Computed values

crystal	symmetry	functional	result
Cs2NaGeCl5	Cmc21	r²SCAN+rVV10	unsigned quadrupole coupling constant (QCC) of Ge 32.9 MHz; maximum germanium nuclear quadrupole resonance (NQR) frequency 5.47 MHz
monoclinic RhSnTe4	C2/m, monoclinic	r²SCAN+rVV10	theoretical E_gap with SO coupling 0.00 eV
orthorhombic Ta5Nb7	Cmmm, orthorhombic	r²SCAN	product of resistivity and electron mean free path along the least favourable axis 6.78 ×10⁻¹⁶ Ω m²
Er2NiAs2	P63/mmc	r²SCAN	shear elastic modulus 55.5 GPa; E 142 GPa; Poisson ratio (ν) 0.28; crystal density 9.05 g/cm3; inverse volume compressibility 105 GPa; A^U 0.16
NiGa2VO6	C2/c	r²SCAN+U	heat of formation -2.1 eV/atom
rhombohedral calcium uranate	R-3m, rhombohedral	r²SCAN	average QTAIM charge of Ca 1.63 e; average QTAIM charge of U 3.00 e; average QTAIM charge of O -1.16 e
orthorhombic Y3AsO7	Cmcm, orthorhombic	r²SCAN	Y 4d electron count per atom (filled states) 1.2; normalized first moment of the occupied Y 4d projected density of states about the VBM -2.56 eV; As 4s electron count per atom (filled states) 0.7; normalized first moment of the occupied As 4s projected density of states about the VBM -9.15 eV; As 4p electron count per atom (filled states) 1.2; normalized first moment of the occupied As 4p projected density of states about the VBM -5.23 eV
Ag5In3	Cmmm	r²SCAN	imaginary part of the interband dielectric function at 0.5 eV 104; imaginary part of the interband dielectric function at 0.75 eV 69; imaginary part of the interband dielectric function at 1 eV 40; imaginary part of the interband dielectric function at 1.25 eV 28; imaginary part of the interband dielectric function at 1.5 eV 19; imaginary part of the interband dielectric function at 2 eV 13
monoclinic HfZrTiNi2Pd2As4	Pm, monoclinic	r²SCAN	avg. Bader vol. (Hf) 13.4 Å3; avg. Bader vol. (Zr) 13.5 Å3; avg. Bader vol. (Ti) 10.6 Å3; avg. Bader vol. (Ni) 12.5 Å3; avg. Bader vol. (Pd) 18.2 Å3; avg. Bader vol. (As) 20.6 Å3
triclinic Bi2MnInO6	P1, triclinic	r²SCAN+U	effective density of states in the valence band at 300 K 4.7e+19 per cm³; separation of the two highest valence bands in the VBM spin channel 0.62 eV; separation of the valence-band edges of the two spin channels 0.62 eV
tetragonal Ca2MnPd4Ge3	P-4m2, tetragonal	r²SCAN	product of resistivity and electron mean free path along the least favourable axis 30.3 ×10⁻¹⁶ Ω m²
tetragonal chromium antimonate	I-4m2, tetragonal	r²SCAN+U	Cr 3d electron count per atom (filled states) 4.0; normalized first moment of the occupied Cr 3d projected density of states about the VBM -2.55 eV; Sb 5s electron count per atom (filled states) 0.7; normalized first moment of the occupied Sb 5s projected density of states about the VBM -9.19 eV; Sb 5p electron count per atom (filled states) 1.0; normalized first moment of the occupied Sb 5p projected density of states about the VBM -6.22 eV